When Ca<sub>4</sub>Ag<sub>16</sub>BiSb<sub>3</sub> [P-43m] is calculated with PET-MAD-S 1.6 (machine-learned potential), the Hill-averaged shear modulus G<sub>H</sub> is 17.77 GPa, the VRH Young's modulus is 48.93 GPa, the largest normal-mode wavenumber at the simulation cell's Brillouin-zone center is 211.8 1/cm, the mixing enthalpy with respect to F-43m CaAg<sub>4</sub>Bi and F-43m CaAg<sub>4</sub>Sb is -0.357 meV atom⁻¹, the Voigt-Reuss-Hill Poisson ratio ν<sub>VRH</sub> is 0.377 and the v<sub>L</sub> (polycrystal) is 3.323 km/s. We ran EAM (force field) on Cu<sub>5</sub>Al<sub>2</sub> [R-3m] and found that its Hill-averaged shear modulus G<sub>H</sub> is 56.91 GPa, its VRH Young's modulus is 151.7 GPa, its stiffness matrix element C11 is 252.9 GPa, its stiffness matrix element C12 is 108.3 GPa, its stiffness matrix element C13 is 89.65 GPa and its stiffness matrix element C33 is 276.7 GPa. When Sr<sub>4</sub>CaAl<sub>9</sub> [R-3m] is calculated with SevenNet-0 (machine-learned potential), the Hill-averaged shear modulus G<sub>H</sub> is 14.59 GPa, the VRH Young's modulus is 39.43 GPa, the stiffness matrix element C11 is 65.62 GPa, the stiffness matrix element C12 is 31.39 GPa, the stiffness matrix element C13 is 34.24 GPa and the stiffness matrix element C33 is 68.20 GPa. When Zn3Hg2Se2Te3 [Cm] is calculated with Stillinger-Weber (force field), the Hill-averaged shear modulus G<sub>H</sub> is 21.12 GPa, the VRH Young's modulus is 56.13 GPa, the largest normal-mode wavenumber at the simulation cell's Brillouin-zone center is 301.4 1/cm, the Voigt-Reuss-Hill Poisson ratio ν<sub>VRH</sub> is 0.329, the v<sub>L</sub> (polycrystal) is 3.512 km/s and the polycrystalline transverse sound velocity is 1.775 km/s. We ran PET-MAD-S 1.6 (machine-learned potential) on Ca<sub>2</sub>CdPAs [Cmc2<sub>1</sub>] and found that its Hill-averaged shear modulus G<sub>H</sub> is 32.43 GPa, its VRH Young's modulus is 79.74 GPa, its largest normal-mode wavenumber at the simulation cell's Brillouin-zone center is 282.8 1/cm, its Voigt-Reuss-Hill Poisson ratio ν<sub>VRH</sub> is 0.230, its v<sub>L</sub> (polycrystal) is 4.784 km/s and its polycrystalline transverse sound velocity is 2.834 km/s. We ran rigid-ion Morse (force field) on Ba<sub>6</sub>ZrO<sub>8</sub> [Fm-3m] and found that its Hill-averaged shear modulus G<sub>H</sub> is 31.78 GPa, its VRH Young's modulus is 80.51 GPa, its stiffness matrix element C11 is 116.8 GPa, its stiffness matrix element C12 is 27.95 GPa, its stiffness matrix element C44 is 25.33 GPa and its Voigt-Reuss-Hill Poisson ratio ν<sub>VRH</sub> is 0.267. When BaPtTe [Cmcm] is calculated with SOGGA, the Hill-averaged shear modulus G<sub>H</sub> is 29.92 GPa, the VRH Young's modulus is 78.15 GPa, the Voigt-Reuss-Hill Poisson ratio ν<sub>VRH</sub> is 0.306, the v<sub>L</sub> (polycrystal) is 3.409 km/s, the polycrystalline transverse sound velocity is 1.802 km/s and the elastic-constant Debye temperature T<sub>D</sub> is 198.4 K. When Co<sub>5</sub>Pd [P-3m1] is calculated with SevenNet-0 (machine-learned potential), the Hill-averaged shear modulus G<sub>H</sub> is 52.86 GPa, the VRH Young's modulus is 144.0 GPa, the stiffness matrix element C11 is 269.9 GPa, the stiffness matrix element C12 is 177.9 GPa, the stiffness matrix element C13 is 103.4 GPa and the stiffness matrix element C33 is 267.0 GPa. When Nb<sub>4</sub>VC<sub>5</sub> [C2/m] is calculated with MACE-MPA-0 (machine-learned potential), the Hill-averaged shear modulus G<sub>H</sub> is 177.5 GPa, the VRH Young's modulus is 448.2 GPa, the Voigt-Reuss-Hill Poisson ratio ν<sub>VRH</sub> is 0.262, the v<sub>L</sub> (polycrystal) is 8.693 km/s, the polycrystalline transverse sound velocity is 4.934 km/s and the elastic-constant Debye temperature T<sub>D</sub> is 734.6 K. When Pd<sub>13</sub>Ni<sub>2</sub> [P-1] is calculated with MEAM (force field), the Hill-averaged shear modulus G<sub>H</sub> is 51.29 GPa, the VRH Young's modulus is 141.4 GPa, the Voigt-Reuss-Hill Poisson ratio ν<sub>VRH</sub> is 0.378, the v<sub>L</sub> (polycrystal) is 4.750 km/s, the polycrystalline transverse sound velocity is 2.103 km/s and the elastic-constant Debye temperature T<sub>D</sub> is 290.9 K. When TaW<sub>2</sub>Mo<sub>8</sub> [C2/m] is calculated with PET-MAD-S 1.6 (machine-learned potential), the Hill-averaged shear modulus G<sub>H</sub> is 97.95 GPa, the VRH Young's modulus is 250.6 GPa, the Voigt-Reuss-Hill Poisson ratio ν<sub>VRH</sub> is 0.279, the v<sub>L</sub> (polycrystal) is 5.073 km/s, the polycrystalline transverse sound velocity is 2.808 km/s and the elastic-constant Debye temperature T<sub>D</sub> is 369.6 K. We ran SevenNet-0 (machine-learned potential) on LuScTaNbO<sub>8</sub> [P2] and found that its Hill-averaged shear modulus G<sub>H</sub> is 56.26 GPa, its VRH Young's modulus is 150.1 GPa, its largest normal-mode wavenumber at the simulation cell's Brillouin-zone center is 779.7 1/cm, its mixing enthalpy with respect to P2 LuScTa<sub>2</sub>O<sub>8</sub> and P2 LuScNb<sub>2</sub>O<sub>8</sub> is -0.583 meV atom⁻¹, its Voigt-Reuss-Hill Poisson ratio ν<sub>VRH</sub> is 0.334 and its v<sub>L</sub> (polycrystal) is 5.701 km/s. We ran MEAM (force field) on Pd2Cu7 [P-31m] and found that its Hill-averaged shear modulus G<sub>H</sub> is 47.19 GPa, its VRH Young's modulus is 128.5 GPa, its stiffness matrix element C11 is 232.4 GPa, its stiffness matrix element C12 is 123.4 GPa, its stiffness matrix element C13 is 109.2 GPa and its stiffness matrix element C33 is 247.1 GPa. When SrRuSn<sub>3</sub> [I4mm] is calculated with PET-OMat-S (machine-learned potential) (remark: doubtful: the cell is unstable against strain in DFT), the Hill-averaged shear modulus G<sub>H</sub> is 17.29 GPa, the VRH Young's modulus is 47.28 GPa, the stiffness matrix element C11 is 85.42 GPa, the stiffness matrix element C12 is 38.88 GPa, the stiffness matrix element C13 is 51.21 GPa and the stiffness matrix element C33 is 82.14 GPa. We ran Stillinger-Weber (force field) on Cd4Zn3S7 [Imm2] and found that its Hill-averaged shear modulus G<sub>H</sub> is 33.21 GPa, its VRH Young's modulus is 86.18 GPa and its Voigt-Reuss-Hill Poisson ratio ν<sub>VRH</sub> is 0.297. When Pt<sub>2</sub>Au<sub>2</sub>Cu<sub>3</sub> [P-1] is calculated with MACE-MPA-0 (machine-learned potential), the Hill-averaged shear modulus G<sub>H</sub> is 41.66 GPa, the VRH Young's modulus is 114.9 GPa, the Voigt-Reuss-Hill Poisson ratio ν<sub>VRH</sub> is 0.379, the v<sub>L</sub> (polycrystal) is 3.720 km/s, the polycrystalline transverse sound velocity is 1.640 km/s and the elastic-constant Debye temperature T<sub>D</sub> is 223.8 K. When Sb<sub>4</sub>Te<sub>4</sub>Se<sub>3</sub>S [P1] is calculated with PBEsol, the Hill-averaged shear modulus G<sub>H</sub> is 11.38 GPa, the VRH Young's modulus is 29.03 GPa, the largest normal-mode wavenumber at the simulation cell's Brillouin-zone center is 297.3 1/cm, the mixing enthalpy with respect to C2/m SbTeSe and C2/m SbTeS is 1.988 meV atom⁻¹, the Voigt-Reuss-Hill Poisson ratio ν<sub>VRH</sub> is 0.275 and the v<sub>L</sub> (polycrystal) is 2.459 km/s. When ScTaO<sub>4</sub> [P2<sub>1</sub>] is calculated with MACE-MPA-0 (machine-learned potential), the Hill-averaged shear modulus G<sub>H</sub> is 93.43 GPa, the VRH Young's modulus is 243.1 GPa, the Voigt-Reuss-Hill Poisson ratio ν<sub>VRH</sub> is 0.301, the v<sub>L</sub> (polycrystal) is 6.765 km/s, the polycrystalline transverse sound velocity is 3.611 km/s and the elastic-constant Debye temperature T<sub>D</sub> is 536.8 K. We ran PET-OMat-S (machine-learned potential) on WMnNi<sub>2</sub> [I4/mmm] and found that its Hill-averaged shear modulus G<sub>H</sub> is 103.4 GPa, its VRH Young's modulus is 262.9 GPa, its stiffness matrix element C11 is 253.5 GPa, its stiffness matrix element C12 is 163.6 GPa, its stiffness matrix element C13 is 141.5 GPa and its stiffness matrix element C33 is 331.0 GPa. When RbLiZnSe<sub>2</sub> [I-4m2] is calculated with r2SCAN, the Hill-averaged shear modulus G<sub>H</sub> is 18.21 GPa, the VRH Young's modulus is 45.15 GPa, the stiffness matrix element C11 is 70.02 GPa, the stiffness matrix element C12 is 9.07 GPa, the stiffness matrix element C13 is 14.89 GPa and the stiffness matrix element C33 is 45.41 GPa. We ran MACE-MPA-0 (machine-learned potential) on YNbN<sub>2</sub>O [Pmc2<sub>1</sub>] and found that its Hill-averaged shear modulus G<sub>H</sub> is 46.56 GPa, its VRH Young's modulus is 123.5 GPa, its Voigt-Reuss-Hill Poisson ratio ν<sub>VRH</sub> is 0.326, its v<sub>L</sub> (polycrystal) is 5.692 km/s, its polycrystalline transverse sound velocity is 2.892 km/s and its elastic-constant Debye temperature T<sub>D</sub> is 405.6 K. When NaLaTl2I6 [R3] is calculated with Hartree-Fock, the Hill-averaged shear modulus G<sub>H</sub> is 2.94 GPa, the VRH Young's modulus is 7.82 GPa, the stiffness matrix element C11 is 13.42 GPa and the stiffness matrix element C12 is 7.37 GPa. We ran Stillinger-Weber (force field) on Cd<sub>3</sub>Hg<sub>2</sub>S<sub>4</sub>Te [Imm2] and found that its Hill-averaged shear modulus G<sub>H</sub> is 28.27 GPa, its VRH Young's modulus is 73.08 GPa, its Voigt-Reuss-Hill Poisson ratio ν<sub>VRH</sub> is 0.292, its v<sub>L</sub> (polycrystal) is 3.934 km/s, its polycrystalline transverse sound velocity is 2.131 km/s and its elastic-constant Debye temperature T<sub>D</sub> is 237.4 K. When CsNa<sub>2</sub>Bi [P-3m1] is calculated with PET-OMAD-S (machine-learned potential), the Hill-averaged shear modulus G<sub>H</sub> is 7.55 GPa, the VRH Young's modulus is 18.61 GPa, the stiffness matrix element C11 is 27.13 GPa, the stiffness matrix element C12 is 9.41 GPa, the stiffness matrix element C13 is 5.62 GPa and the stiffness matrix element C33 is 14.88 GPa. We ran SevenNet-l3i5 (machine-learned potential) on Sc<sub>2</sub>In<sub>2</sub>GaN<sub>5</sub> [Immm] and found that its Hill-averaged shear modulus G<sub>H</sub> is 95.83 GPa, its VRH Young's modulus is 246.0 GPa, its Voigt-Reuss-Hill Poisson ratio ν<sub>VRH</sub> is 0.284, its v<sub>L</sub> (polycrystal) is 7.030 km/s, its polycrystalline transverse sound velocity is 3.864 km/s and its elastic-constant Debye temperature T<sub>D</sub> is 561.9 K. We ran PET-MAD-S 1.6 (machine-learned potential) on MgScRhPt [F-43m] and found that its Hill-averaged shear modulus G<sub>H</sub> is 42.33 GPa, its VRH Young's modulus is 114.3 GPa, its stiffness matrix element C11 is 152.7 GPa, its stiffness matrix element C12 is 113.8 GPa, its stiffness matrix element C44 is 70.75 GPa and its Voigt-Reuss-Hill Poisson ratio ν<sub>VRH</sub> is 0.350. We ran PET-MAD-S 1.6 (machine-learned potential) on CsRbTc2F12 [R-3m] and found that its Hill-averaged shear modulus G<sub>H</sub> is 7.37 GPa, its VRH Young's modulus is 19.60 GPa, its stiffness matrix element C11 is 37.89 GPa, its stiffness matrix element C12 is 15.16 GPa, its stiffness matrix element C13 is 6.12 GPa and its stiffness matrix element C33 is 41.75 GPa. When Ga<sub>4</sub>SnSb<sub>2</sub>S [Fmm2] is calculated with MACE-MPA-0+D3(BJ) (machine-learned potential), the Hill-averaged shear modulus G<sub>H</sub> is 18.05 GPa, the VRH Young's modulus is 48.34 GPa, the largest normal-mode wavenumber at the simulation cell's Brillouin-zone center is 230.8 1/cm, the Voigt-Reuss-Hill Poisson ratio ν<sub>VRH</sub> is 0.339, the v<sub>L</sub> (polycrystal) is 3.768 km/s and the polycrystalline transverse sound velocity is 1.859 km/s. We ran EAM (force field) on Ti2Pt3Cu3 [R32] and found that its Hill-averaged shear modulus G<sub>H</sub> is 36.95 GPa, its VRH Young's modulus is 103.5 GPa, its stiffness matrix element C11 is 224.9 GPa, its stiffness matrix element C12 is 156.1 GPa, its stiffness matrix element C13 is 147.8 GPa and its stiffness matrix element C33 is 212.3 GPa. We ran PET-MAD-S 1.6+D3(BJ) (machine-learned potential) on chalcopyrite CuGaSe<sub>2</sub> and found that its Hill-averaged shear modulus G<sub>H</sub> is 27.82 GPa, its VRH Young's modulus is 73.31 GPa, its stiffness matrix element C11 is 89.84 GPa, its stiffness matrix element C12 is 55.77 GPa, its stiffness matrix element C13 is 55.97 GPa and its stiffness matrix element C33 is 88.41 GPa. We ran EAM (force field) on Co<sub>4</sub>NiAl<sub>3</sub> [Cmmm] and found that its Hill-averaged shear modulus G<sub>H</sub> is 69.90 GPa, its VRH Young's modulus is 179.3 GPa, its largest normal-mode wavenumber at the simulation cell's Brillouin-zone center is 440.4 1/cm, its Voigt-Reuss-Hill Poisson ratio ν<sub>VRH</sub> is 0.282, its v<sub>L</sub> (polycrystal) is 5.763 km/s and its polycrystalline transverse sound velocity is 3.174 km/s. When Ir<sub>6</sub>NiGa<sub>5</sub> [Immm] is calculated with PET-OMat-S (machine-learned potential), the Hill-averaged shear modulus G<sub>H</sub> is 81.32 GPa, the VRH Young's modulus is 217.3 GPa, the Voigt-Reuss-Hill Poisson ratio ν<sub>VRH</sub> is 0.336, the v<sub>L</sub> (polycrystal) is 4.621 km/s, the polycrystalline transverse sound velocity is 2.296 km/s and the elastic-constant Debye temperature T<sub>D</sub> is 318.3 K.